Crystal	Symmetry	Theory	Result
Mg₃Zn₂CdS₃Se₃	No. 157	SevenNet-l3i5+D3(BJ) (machine-learned potential)	GH 16.31 GPa; E_VRH 44.72 GPa; highest Γ-point phonon frequency of the simulation cell 343.1 cm⁻¹; mixing energy relative to MgCdSSe and MgZnSSe in the P3m1 structure -4.045 meV atom⁻¹; Poisson's ratio (Voigt–Reuss–Hill average) 0.371; longitudinal acoustic velocity (polycrystalline average) 4.562 km/s
ordered Ga₀.₂₅Al₀.₇₅As	No. 6	PBEsol	GH 38.98 GPa; E_VRH 98.99 GPa; Poisson's ratio (Voigt–Reuss–Hill average) 0.270; empirically predicted hardness HV 5.886 GPa; longitudinal acoustic velocity (polycrystalline average) 5.500 km/s; transverse sound velocity vt of the polycrystalline aggregate 3.088 km/s
ordered PdGe₀.₅Si₀.₅	No. 26	PET-MAD-S 1.6 (machine-learned potential)	GH 56.88 GPa; E_VRH 149.4 GPa; highest Γ-point phonon frequency of the simulation cell 333.6 cm⁻¹
ordered Zr₀.₂₅Ti₀.₇₅Si	No. 6	PET-OMAD-S (machine-learned potential)	GH 94.29 GPa; E_VRH 231.8 GPa